{"formula": "Gd₆TeO₁₂", "sg": "R3̄, No. 148", "xc": "HSE06", "bulk modulus K [GPa]": 147}
{"formula": "silicon monoselenide", "sg": "P1̄, No. 2", "xc": "LDA", "density of electronic states g(E) within roughly 0.4 eV on either side of the Fermi level [states/eV per atom]": 0.088}
{"formula": "magnesium zinc phosphide Mg₂ZnP₂", "sg": "P3m1, No. 156", "xc": "WC", "computed bandgap [eV]": 0.90}
{"formula": "Mg4RhPd2Au", "sg": "R-3m", "case": "-1% uniaxial strain along [0001]", "xc": "HSE06", "density of electronic states g(E) within roughly 0.2 eV on either side of the Fermi level [states/eV per atom]": 0.370, "elastic strain energy [meV per atom]": 0.927, "uniaxial stress σ (positive in tension) [GPa]": -1.711}
{"formula": "Mg₃S₂Se", "sg": "R3m, No. 160", "xc": "PBEsol", "volume per atom [Å³/atom]": 23.7}
{"formula": "vanadium tantalum niobium carbide VTaNbC₃", "sg": "C2, No. 5", "xc": "HSE12s", "density of electronic states g(E) within roughly 0.4 eV on either side of the Fermi level [states/eV per atom]": 0.354}
{"formula": "Ba4Zn2Bi3P", "sg": "Cm", "xc": "r2SCAN", "computed minimum direct band gap [eV]": 0.701}
{"formula": "La₂InCd intermetallic", "sg": "P4/mmm, No. 123", "xc": "PBEsol", "density of electronic states g(E) within roughly 0.2 eV on either side of the Fermi level [states/eV per atom]": 1.132, "avg. Fermi velocity vF [10⁵ m/s]": 2.650}